First-principles data

compound; space group; system; functional; remark; WF [eV]
LaPd4In2; -; (101) film, about 9 Å thick (on the ordered crystal's own axes), with Ga for the outermost In; N12; -; 3.98
MgPd6Ga8; R-3, No. 148; (10-11) slab, film thickness 11.8 Å; rev-vdW-DF2; -; 4.56
NbRuRhAl; P4mm; (110) surface, 6.3 Å film; GGA-PBEsol; -; 4.59
Fe8Sn; I4/mmm; (101) surface, 12.9 Å film; r²SCAN; -; 3.86
BaCoNiP2; -; (100) slab, thickness of about 8 Å, with substitution of the outermost Ba by Eu; r²SCAN; -; 4.15
Nb2CSe2; P-3m1; sheet, 2 layers; DFT-LDA; -; 5.34
ZrOsAs; P-62m; (10-10) surface, 11.3 Å film; rev-vdW-DF2; -; 3.97
Hf2Ni4ZnIn; -; (10-10) slab, around 7 Å in thickness; GGA-PBEsol; -; 4.07
LaPt2Ge; Pnma, No. 62; (100) slab, film thickness 11.4 Å; optPBE-vdW; -; 4.76
MgY2S3; P-3m1, No. 164; (10-10) slab, film thickness 9.8 Å; MS0; -; 3.68
LiCrSe2; R-3m; (11-20) surface, 3.7 Å film; r²SCAN; doubtful; 4.82
BaFeSi3; -; (100) slab, approximately 8 Å thick, indexed in the ordered unit cell, with Co on the outermost Fe sites; r²SCAN; -; 3.14